At the r²SCAN level, a LaIr2Ge2(101) slab (#129) shows a surface energy of 1.41 J/m2.

According to r²SCAN, Y2CoIn (P4/mmm) has an energy above competing phases of 25 meV/atom and a states at Fermi level of 0.45 per eV per atom.

According to r²SCAN, CoGaAl2O6 (#8) has a shear modulus of 102 GPa and a Young's modulus of 261 GPa.

At the r²SCAN level, FeCo2Ge2As4 (#14) shows a volume of 15.7 Å³/atom.

At the r²SCAN level, a Co2Sb3As(100) slab (#2) (remark: on (100), next to Co and Sb) shows a barrier to splitting gaseous H2 in r2SCAN of 0.53 eV, a barrier to splitting adsorbed H2 in r2SCAN of 0.97 eV, a transition-state energy for splitting H2 in r2SCAN of 0.53 eV and an energy of H2's fragments side by side in r2SCAN of -0.23 eV.

According to r²SCAN, AgSbSiO5 (#52) has a shear modulus of 52 GPa and a Young's modulus of 132 GPa.

According to r²SCAN, a Pd8AuZn2(40-3) slab (#12) has a surface energy of 1.59 J/m2.

According to r2SCAN+rVV10, Ag15GaSn7TcSe8S16 (#1) has a shear modulus of 11 GPa and a Young's modulus of 31 GPa.